DFT results

With hybrid DFT (HSE06), we obtain for a B_i center in monoclinic HfO2 (space group P2_1/c, no. 14) (charge -2, spin 1/2, about C1 symmetry, nucleus: O with 4 Hf at 2.12 to 2.27 Å, 2.64 Å from the atom with the most spin) (remark: this charge is never the stable one) a principal ¹⁷O hyperfine value (smallest in size) of -33.7 MHz, a principal ¹⁷O hyperfine value (middle in size) of -33.9 MHz, a principal ¹⁷O hyperfine value (largest in size) of -60.8 MHz and a core-polarization part of the isotropic ¹⁷O hyperfine coupling of 6.80 MHz.